Simulation summary

According to r2SCAN0, As2InSe4Cl (space group C2/m) has a calculated direct band gap of 2.410 eV.

According to HSE06 hybrid DFT, ordered InP0.4Sb0.6 (space group Immm) has a N(E) within ~0.2 eV of EF of 0.414 states/eV per atom.

At the r2SCAN+rVV10 level, Ag4Cu4Ru (space group I4/mmm) shows a N(E) within ~0.2 eV of EF of 0.436 states/eV per atom, a near-EF spin polarization of -37.24 % and a largest single-site spin moment (m_max) of 1.504 μ_B.

According to HSE06 hybrid DFT, palladium diselenide (PdSe2) (space group C2/m) has a N(E) within ~0.4 eV of EF of 0.278 states/eV per atom.

At the HSE06 hybrid DFT level, Ti2PSn (space group P63/mmc) (remark: doubtful: it includes the strain energy of another functional's geometry) shows a formation enthalpy of -0.86 eV atom⁻¹.

According to r2SCAN+rVV10, molybdenum trioxide (MoO3) (space group Cmcm) (+0.8% (100) biaxial strain) has a strain energy of 0.737 meV atom⁻¹ and an average in-plane stress (tensile positive) of 1.650 GPa.

At the HSE06 hybrid DFT level, CaLiGa3 (space group I-4m2) (-1.5% uniaxial strain along [100]) shows a N(E) within ~0.2 eV of EF of 0.331 states/eV per atom, a strain energy of 0.547 meV atom⁻¹ and a longitudinal stress in uniaxial tension (+) or compression (−) of -0.716 GPa.

According to r2SCAN meta-GGA, AlAg4 (space group R-3m) has a volume of 16.9 Å^3/atom.

According to SevenNet-0 (machine-learned potential), HfCuZn (space group P-62m) has an elastic tensor component C44 of 32.98 GPa, a ν_VRH of 0.441, a longitudinal acoustic velocity (polycrystalline average) of 3.900 km/s, a vt (polycrystal) of 1.271 km/s and a Debye temperature from elastic constants of 170.8 K.

At the SevenNet-0 (machine-learned potential) level, In4ZnP4Se (space group R3m) shows a K0 of 55 GPa.

At the PET-OMAD-S (machine-learned potential) level, BiAsTe (space group Pnma) shows a formation enthalpy of -0.05 eV atom⁻¹.

At the PBEsol+D3(BJ) level, Au2SnCl8 (space group P-1) shows a calculated electronic band gap of 0.30 eV.

According to DFT-LDA, GdCsTe2 (space group P6_3/mmc) has a net magnetization of 1.75 μ_B/atom.

At the DFT (PBEsol) level, Mn3Sr2Sb2O2 (space group I4/mmm) (spins antiparallel between neighbouring (100) planes) shows a volume of 18.4 Å^3/atom.

According to PET-MAD-S 1.6 (machine-learned potential), SnCuYS3 (space group P2_1/m) has a volume of 22.1 Å^3/atom.

According to PBEsol+DMFT, Mo2ZrC2 (space group Immm) has a long-time d-shell moment in the paramagnet (maximum over sites) of 0.084 μ_B, a max. instantaneous d moment of 1.736 μ_B and a mass enhancement m*/m of 1.083.

At the SCAN+rVV10 level, NaCl-type tin arsenide shows a volume of 23.5 Å^3/atom.

According to HSE06 hybrid DFT, CdLi2SiS3Te (space group Cm) has a mean Li-site bond distance (CN = 4) of 2.504 angstrom.

According to DFT (PBEsol), Pt4Ce3Ge2Si2 (space group Immm) (at 3 GPa) has a net magnetization of 0.03 μ_B/atom.

According to MACE-MPA-0+D3(BJ) (machine-learned potential), Cu2LuYTe4 (space group P2/m) has a formation enthalpy of -0.85 eV atom⁻¹.

At the DFT (PBEsol) level, Fe5Ta4Sc (space group P4/mmm) shows an a-axis lattice constant of 3.026 angstrom, a unit-cell edge length c of 15.26 angstrom, a mass per unit volume of 12.46 g/cm3 and a ⟨dNN⟩ of 2.605 angstrom.

At the EAM (force field) level, Co9WTa2 (space group R3m) (+1.5% (10-10) biaxial strain) shows a strain energy of 3.380 meV atom⁻¹ and an average in-plane stress (tensile positive) of 2.888 GPa.

According to DFT-LDA, Sn3Bi2Sb6 (space group R3m) (at 0.5 GPa) has a N(E) within ~0.4 eV of EF of 0.386 states/eV per atom.

At the r2SCAN meta-GGA level, NiZr2HfSi4 (space group Pm) (-0.75% (010) biaxial strain) shows a volume of 16.5 Å^3/atom.